Ca on Ga's site next to Mg on Ga's site in wurtzite GaN (P63mc) (charge -1, spin 1/2, about Cs symmetry, nucleus: Ga with 4 N at 1.94 to 1.95 Å, 3.35 Å from the atom with the most spin) was studied in r2SCAN on HSE06 geometries, where its C<sub>Q</sub>(⁶⁹Ga) equals 3.91 MHz and its Voronoi atomic spin population ρ equals -0.002 electrons.